Simulation summary

ordered Ba2CaSn0.5Ge0.5Te4 (C2/m), under +4.5% shear between [001] and [010]
functional: B1WC
calculated lowest direct bandgap: 2.247 eV